## α-cristobalite SiO2(101) with 4.9 Q3 silanols (single Si-OH) per nm², reaction O-Ni(C5H5)* + H2S → O-Ni(SH)* + CpH (co-reactant's ligand exchange; following O-H* + NiCp2 → O-Ni(C5H5)* + CpH; the grafted Ni is bonded to one O of the surface), 1.63 nm² cell
r2SCAN+rVV10 results
Bader partial charge of the reacting nickel atom at the transition state: 0.85 e
Bader partial charge of the reacting sulfur atom at the transition state: -0.35 e
Bader partial charge of the reacting hydrogen atom at the transition state: 0.02 e

## MnCl2(10-14), reaction Mn(PEt3)* + 2 Cl* → Mn vacancy + MnCl2(PEt3)(g) at a top Mn atom (originally bonded to 5 Cl), 1.58 nm² cell
rev-vdW-DF2//r2SCAN+rVV10 results
remark: not checked against measurements
energy to desorb the etch product: 2.49 eV

## beta-Ga2O3, substitutional Zr impurity at the Ga site complexed with a substitutional Zn impurity at the Ga site (Zr_Ga–Zn_Ga), charge +1, spin 1/2, on the Ga site with 4 O at a mean 1.84 Å and the Ga site with 6 O at a mean 2.00 Å, about C1 symmetry, nucleus: Ga with 6 O at 1.92 to 2.06 Å, 2.02 Å from the atom with the most spin
r2SCAN on HSE06 geometries results
remark: the sign means little, as η is near 1
nuclear quadrupole coupling constant (NQCC) of gallium-69: -9.03 MHz

## Ru2Al3 [I4/mmm, tetragonal], Os2Al3-type structure, in shear on (110) along [1-10], other stresses relaxed
RPBE results
remark: the same calculation in r2SCAN missed its lab check
ideal shear strength τ_max (first peak of true stress vs. strain): 13.2 GPa

## 4H-SiC, Si-on-C antisite defect complexed with a C-on-Si antisite defect (Si_C–C_Si), 4H polytype, charge +1, Cs symmetry, local vibrational mode: the 3rd highest of 5, mostly of atoms other than the defect's C and Si, in a phonon gap
r2SCAN results
remark: its lab check passed, but had no case like this; less sure, as it changed much in a smaller cell
¹²C→¹³C isotope shift of the harmonic frequency for the defect's C atom: -1.2 cm⁻¹
harmonic isotopic shift Δν relative to ¹²C on ¹³C labeling of a single site 1.66 Å from the C of the defect: -8.1 cm⁻¹

## gas-phase dissociative ionization e⁻ + Se(NEt2)(OH) → Se(NEt2) + OH⁺ + 2 e⁻
B2GP-PLYP-D3(BJ)//ωB97X-D3(BJ) results
remark: not checked against measurements
thermochemical threshold at 0 K: 15.41 eV

## amorphous Ga-Zn mixed oxide with a molar Ga-to-Zn ratio of 1:5, O vacancy holding one H (charge 0; as H on metal; the missing O was bonded to 4 Zn; nearest metals Zn at 1.9 Å, Zn at 1.9 Å, Zn at 1.9 Å, Zn at 2.7 Å and Zn at 2.9 Å)
HSE06 results
remark: not checked against measurements; a learned potential made the glass; it may ionize in a larger cell
energy above the average of the two neighbouring charge states (positive values indicate a form that is never stable): 0.59 eV

## zincblende ZnSe, substitutional Pb impurity at the Zn site (Pb_Zn), net spin 0 μB at charge +2 and 1 μB at charge +1
HSE06 results
remark: such barriers missed their lab check, and real ones can be far lower
Marcus barrier for electron capture in charge state +2: 1.62 eV
classical hole capture barrier at charge +1 from the configuration coordinate diagram: 0.00 eV
Marcus barrier for hole capture in charge state +1: 0.00 eV

## H loss from adsorbed (CH3)2NNH2 to give CH3N(CH2)NH2* and H* on Ru(0001) after preadsorption of 1.9 C5H5 per nm², 1.59 nm² cell
rev-vdW-DF2 results
remark: this method missed its lab check on clean surfaces' barriers; any barrier to entering the layer is left out
transition-state energy referenced to the vapor-phase reactant: -0.62 eV

## amorphous Ga-Zn oxide (Ga:Zn = 1:1), O atom (of a hydroxyl; neighbours Ga at 1.87 Å (which has 4 O), Zn at 2.04 Å (4 O); H at 0.967 Å; 0.97 Å from the defect) at an O vacancy holding two H (charge +2; as one H on metal and a hydroxyl; the missing O was bonded to 2 Ga and 1 Zn; nearest metals Zn at 1.7 Å, Ga at 1.8 Å, Ga at 3.0 Å, Ga at 3.1 Å and Ga at 3.6 Å)
LAK ΔSCF on r2SCAN geometries results
remark: a learned potential made the glass; includes a lasting rearrangement of the glass; without the cell's charged background, about 0.2 eV higher per unit of positive charge
XPS chemical shift ΔE_b of the O 1s level relative to its mean in the defect-free film: 1.68 eV

## reaction LaCl2(NiPr2)⁺(g) → LaCl2⁺(g) + NiPr2(g)
ωB97M-V//ωB97X-D3(BJ) results
remark: not checked against measurements
energy change on dissociation at 0 K: 2.45 eV

## second intermediate in the aqueous cleavage of the Si-O bond of SiF3-OHf(OH)3 (a cluster model of a silicate of Hf) by acid hydrolysis with H3O⁺, 3 further explicit waters, etchant at 1 mol/L, associative path; at this point: adduct
ωB97M-V/SMD//B3LYP-D4 results
bond order (Wiberg) of the Si–O linkage to the departing fragment: 0.50
charge of the central Si in Knizia's intrinsic atomic orbital scheme: 2.03 e
IAO charge q(O) of the leaving atom: -0.83 e